DFT results

compound	space group	case	theory	remark	highest zone-center phonon frequency [cm-1]
ZnTiSi	Cmcm, no. 63	-	PET-OMAD-S (machine-learned potential)	without LO-TO splitting	404
pyrite-type SiN₂	-	-	DFT-PBEsol	without LO-TO splitting	1023
rock-salt titanium carbide	Fm3̄m, no. 225	-	HISS	without LO-TO splitting	527
TaLi₃Se₂Te₂	Cmm2, no. 35	-	DFT-r2SCAN	without LO-TO splitting	381
PdTi₆Sb	Pm3̄, no. 200	-	DFT-PBEsol	without LO-TO splitting	326
NbTaBaO₆	Cm, no. 8	uniaxially strained by +1.5% along [001]	DFT-r2SCAN	without LO-TO splitting	847
Pt₅ScSi	P4/mmm, no. 123	-	MACE-MPA-0 (machine-learned potential)	without LO-TO splitting	339
Co3Ga2Ge	Cmmm	-	DFT-r2SCAN	without LO-TO splitting	265
chalcopyrite ZnSnN2	I-42d	-	DFT (LDA)	without LO-TO splitting	645
Pt₂YCa	P4/mmm, no. 123	uniaxially strained by -0.75% along [001]	PET-OMat-S (machine-learned potential)	without LO-TO splitting	226
SrSnP2O8	C2/m	-	MACE-MPA-0 (machine-learned potential)	without LO-TO splitting	1140
AlRhBr₆	C2, no. 5	constrained to the RhAlCl₆ lattice	rVV10	without LO-TO splitting	328